Nb (space group Im-3m), Sn on Nb's site at the 1/2⟨111⟩ screw dislocation, Burgers vector 1/2⟨111⟩, line along ⟨111⟩, one defect per 8.5 Å of line by DFT-PBEsol => distance from Sn to its nearest atom (in the bulk) 2.87 Å, Löwdin charge of Sn (in the bulk) -0.37 e